Computed values

1. the reaction Ir(C2H4)2(acac)* → Ir(C2H4)2* + acac* on Ir(111) precovered with 5.0 C2H5 per nm², 1.61 nm² cell, acac: acetylacetonate: rev-vdW-DF2 (remark: the barrier may be too high, as the path starts above the reactants' lowest state; DFT didn't follow the whole path) Ir-O distance in the transition state (breaking bond) 2.23 Å, magnitude of the transition state's imaginary frequency (rigid slab) 82 cm-1, net Bader charge on the adsorbate in the transition state -0.07 e, zero-point correction to the forward barrier -0.02 eV